Computed values

compound & functional & work of separation [J/m²] & shortest distance across [Å] & interface dipole [eV] \\
\hline
TiO₂(101) (I4₁/amd)/trigonal La₂O₃(0001) & r²SCAN+rVV10 & 1.71 & 1.82 & 1.66 \\